DFT results

DD-PBE0 on HSE06 geometries run on monoclinic hafnium(IV) oxide, titanium dopant on a hafnium site, charge -1, spin 1/2, about C1 symmetry, nucleus: Hf with 7 O at 2.04 to 2.29 Å, 3.22 Å from the atom with the most spin (remark: hardly checked against measurements for such a metal; the isotropic part lacks core polarization) finished: A_iso(¹⁷⁷Hf) = 4.15 MHz, axial part (A∥ − A_iso)/2 of the ¹⁷⁷Hf hyperfine tensor = 0.18 MHz